Calculated properties

Q: What does DD-RSH-CAM with spin-orbit coupling give for arsenic pentaselenide (As2Se5) in No. 43?
A: The theoretical excess of the least direct gap over the band gap by DD-RSH-CAM is 0.07 eV.

Task: estimate the DD-RSH-CAM with spin-orbit coupling result for Al5BiSb4 in R3m.
Answer: theoretical excess of the least direct gap over the band gap by DD-RSH-CAM 0.28 eV

Q: What does DD-RSH-CAM with spin-orbit coupling give for rhombohedral BiAlO3 in No. 161?
A: The theoretical excess of the least direct gap over the band gap by DD-RSH-CAM is 0.00 eV.

Q: What does DD-RSH-CAM give for Be5Al6O14 in No. 4?
A: The theoretical excess of the least direct gap over the band gap by DD-RSH-CAM is 0.03 eV.

Task: estimate the DD-RSH-CAM result for vanadium dioxyfluoride (VO2F) in No. 176.
Answer: theoretical excess of the least direct gap over the band gap by DD-RSH-CAM 0.19 eV

Task: estimate the DD-RSH-CAM with spin-orbit coupling result for Lu2ZnS4 in No. 227.
Answer: theoretical excess of the least direct gap over the band gap by DD-RSH-CAM 0.00 eV

Task: estimate the DD-RSH-CAM with spin-orbit coupling result for ZnAl2GeN4 in No. 111.
Answer: theoretical excess of the least direct gap over the band gap by DD-RSH-CAM 0.00 eV

Task: estimate the DD-RSH-CAM result for aluminum orthoborate (AlBO3) in No. 15.
Answer: theoretical excess of the least direct gap over the band gap by DD-RSH-CAM 0.23 eV

Task: estimate the DD-RSH-CAM with spin-orbit coupling result for Bi2HgO4 in No. 12.
Answer: theoretical excess of the least direct gap over the band gap by DD-RSH-CAM 0.29 eV

Task: estimate the DD-RSH-CAM with spin-orbit coupling result for wurtzite-derived Zn3MoN4.
Answer: theoretical excess of the least direct gap over the band gap by DD-RSH-CAM 0.24 eV

Q: What does DD-RSH-CAM with spin-orbit coupling give for NH4Na2Tl3Be2InAlF14 in No. 1?
A: The theoretical excess of the least direct gap over the band gap by DD-RSH-CAM is 0.06 eV.

Task: estimate the DD-RSH-CAM with spin-orbit coupling result for LiSrP in No. 194.
Answer: theoretical excess of the least direct gap over the band gap by DD-RSH-CAM 0.10 eV

Task: estimate the DD-RSH-CAM with spin-orbit coupling result for YSF in P-6m2.
Answer: theoretical excess of the least direct gap over the band gap by DD-RSH-CAM 0.00 eV

Task: estimate the DD-RSH-CAM with spin-orbit coupling result for NaAlTe2 in No. 72.
Answer: theoretical excess of the least direct gap over the band gap by DD-RSH-CAM 0.10 eV